| Compound | Space group | Case | Functional | Remark | Result |
|---|---|---|---|---|---|
| WReS2Se2 | P3m1 | - | r²SCAN | - | density of states within about 0.2 eV of the Fermi level 0.481 states/eV per atom |
| CoNiGe2 | Pmc21 | - | RPBE | - | density of states within about 0.2 eV of the Fermi level 0.327 states/eV per atom |
| ordered FeP0.5As0.5 | P-6m2 | - | GGA-PBE | - | density of states within about 0.2 eV of the Fermi level 1.010 states/eV per atom; mean Fermi velocity 2.695 10⁵ m/s |
| Ti2RhAl | P4/mmm | - | GGA-PBEsol | - | density of states within about 0.2 eV of the Fermi level 1.075 states/eV per atom; mean Fermi velocity 3.288 10⁵ m/s |
| KCu4O3 | P4/mmm | - | SCAN | - | density of states within about 0.2 eV of the Fermi level 0.594 states/eV per atom |
| A15 V3Ga | - | - | BLYP | - | density of states within about 0.2 eV of the Fermi level 1.958 states/eV per atom |
| TaCo2Ag | Fm-3m | - | SCAN | doubtful | density of states within about 0.2 eV of the Fermi level 0.354 states/eV per atom |
| ZrW2TaSi4 | Pm | - | r²SCAN | - | density of states within about 0.2 eV of the Fermi level 0.583 states/eV per atom |
| Ag3Au3Sn2 | P-6m2 | - | r2SCAN+rVV10 | - | density of states within about 0.2 eV of the Fermi level 0.257 states/eV per atom |
| Mo2ReS5Se | - | isolated sheet, uniaxially strained by +1% along a shortest lattice vector | GGA-PBE | - | density of states within about 0.2 eV of the Fermi level 0.432 states/eV per atom; energy relative to the unstrained cell 0.582 meV/atom; uniaxial stress, positive in tension 0.805 N/m |
| AgCu2In | Pm | - | GGA-PBE | - | density of states within about 0.2 eV of the Fermi level 0.334 states/eV per atom |
| AgCuNiBi | F-43m | - | GGA-PBE | - | density of states within about 0.2 eV of the Fermi level 0.357 states/eV per atom; mean Fermi velocity 5.915 10⁵ m/s |
| ordered Mg0.5Cd0.5Te | P4/mmm | uniaxial strain ε = -0.5% along [001] | GGA-PBEsol | - | density of states within about 0.2 eV of the Fermi level 0.246 states/eV per atom; mean Fermi velocity 4.176 10⁵ m/s; energy relative to the unstrained cell 0.148 meV/atom; uniaxial stress, positive in tension -0.434 GPa |
| Cu7Ni | Fm-3m | biaxial ε_∥ = -2.4%, (001) plane | rSCAN | - | density of states within about 0.2 eV of the Fermi level 0.303 states/eV per atom |
| Pt3TeSe5 | Cm | biaxial ε_∥ = +0.8%, (010) plane | PBE+D3(BJ) | - | density of states within about 0.2 eV of the Fermi level 0.285 states/eV per atom; energy relative to the unstrained cell 1.090 meV/atom; mean in-plane stress, positive in tension 1.070 GPa |
| IrRhAl | P3m1 | - | GGA-PBEsol | doubtful | density of states within about 0.2 eV of the Fermi level 0.857 states/eV per atom; mean Fermi velocity 3.393 10⁵ m/s |